First-principles data

r2SCAN+rVV10 run on bcc Mo(100)/cubic BaZrO3(100) junction (remark: this method failed a lab check: work of separation) finished: interface separation energy = 2.15 J/m2
r2SCAN meta-GGA run on monoclinic AgTi2NbTe6 (C2/m, #12), (001) surface (remark: perhaps lowered by a distortion) finished: surface energy per unit area = 0.17 J/m2
r2SCAN+rVV10 with HSE06 band edges run on rhombohedral KLuS2(10-14)/rhombohedral RbLuS2(10-14) heterojunction finished: hole barrier from the film into the substrate = -0.135 eV, electron barrier from the substrate into the film = -0.0855 eV
r2SCAN+rVV10 with HSE06 band edges run on monolayer antimonene on NiAl(110) (remark: this method failed a lab check: a barrier's change between two contacts, against spectra) finished: n-type Schottky barrier = 0.655 eV, p-type Schottky barrier = 0.814 eV
r2SCAN+rVV10 with HSE06 band edges run on SiO2(100) [P4_12_12]/cubic SrZrO3(110) heterojunction finished: hole barrier from the film into the substrate = -1.48 eV, electron barrier from the substrate into the film = 1.23 eV
r2SCAN+rVV10 with HSE06 band edges run on F-43m NbRuSb(110) on C2221 Y3TaO7(100) finished: hole barrier from the film into the substrate = 3.23 eV, electron barrier from the substrate into the film = -0.847 eV
r2SCAN+rVV10 with HSE06 band edges run on cubic CaF2(111)/scheelite-type CaZnF4(112) heterojunction finished: hole barrier from the film into the substrate = -0.604 eV, electron barrier from the substrate into the film = 1.07 eV
r2SCAN+rVV10 run on V(110) on top of rhombohedral oxyfluoride-structured YOF(0001) (remark: this method failed a lab check: a work of adhesion's change between two substrates) finished: work of interfacial separation per unit area = 0.700 J/m2, interfacial work of adhesion (bounded above by 2γ of the metal) = 0.703 J/m2, wetting angle = 139 deg
r2SCAN+rVV10 with HSE06 band edges run on orthorhombic SrHfO3(001)/orthorhombic LaYO3(100) heterojunction finished: hole barrier from the film into the substrate = -0.287 eV, electron barrier from the substrate into the film = -0.900 eV
r2SCAN+rVV10 run on hexagonal Ru(10-11)/cubic YZn(100) junction finished: interface separation energy = 4.01 J/m2, shortest interatomic distance across the interface = 2.44 Å, work function difference (film minus the substrate) = 0.737 eV
r2SCAN with HSE06 band edges run on film of In on SiGe(110) finished: n-type Schottky barrier = 0.881 eV, p-type Schottky barrier = 0.153 eV
r2SCAN+rVV10 run on tetragonal MgF2(100)/cubic CaO(100) junction finished: interface separation energy = 0.309 J/m2, shortest interatomic distance across the interface = 2.50 Å, interface dipole (ID) = 0.558 eV
r2SCAN+rVV10 run on cubic TiN(100)/cubic BaO(100) junction finished: shortest interatomic distance across the interface = 1.95 Å, interface dipole (ID) = 1.97 eV
r2SCAN+rVV10 run on Pm-3m TiTc(110) on F-43m ZnS(110) (remark: this method failed a lab check: work of separation) finished: interface separation energy = 2.41 J/m2
r2SCAN with HSE06 band edges run on film of Rh on Cd2SeTe(001) (remark: this method failed a lab check: a barrier's change between two contacts on one III–V crystal; this method failed a lab check: a barrier's change between two nitrides or other such compounds on Si or Ge) finished: n-type Schottky barrier = 0.222 eV, p-type Schottky barrier = 0.874 eV
r2SCAN+rVV10 with HSE06 band edges run on cubic LiI(100)/proustite Ag3AsS3(11-20) heterojunction finished: hole barrier from the film into the substrate = -0.921 eV, electron barrier from the substrate into the film = 2.27 eV